Calculated properties

1. SiO(a) → O(a) + Si(a) dissociation step on the Ru(0001) facet: optB88-vdW//rev-vdW-DF2 (remark: the same calculation in rev-vdW-DF2 missed its lab check) activation energy (Ea) relative to the adsorbed reactant state 0.59 eV, apparent activation energy relative to the gas-phase reactant -2.09 eV
2. surface reaction MoHO2I_ads → MoO2I_ads + H_ads on single-crystal Mo(110): rev-vdW-DF2 (remark: this method missed its lab check) activation energy (Ea) relative to the adsorbed reactant state 0.38 eV